Simulation summary

amorphous InGaZnO$_{4}$ generated with a cooling rate of 3 K/ps, O atom (bonded to 1 In, 1 Ga and 2 Zn; 3.11 Å from the defect) at interstitial H (charge +1; as a hydroxyl; nearest metals In at 2.6 Å, Zn at 2.6 Å, In at 2.6 Å, Ga at 2.7 Å and Zn at 2.9 Å) / HSE06 on r²SCAN geometries (remark: such values missed their lab check; a learned potential made the glass; includes a lasting rearrangement of the glass) / electric quadrupole coupling constant C_Q of the O-17 nucleus: 2.15 MHz
HI adsorbed on the α-cristobalite SiO$_{2}$ (101) surface (4.9 single silanols nm⁻²), molecular adsorption, coverage 0.61 nm⁻² / r²SCAN+rVV10 (remark: this method missed its lab check) / adsorption energy, defined as E(adsorbate/surface) − E(surface) − E(free adsorbate): -0.35 eV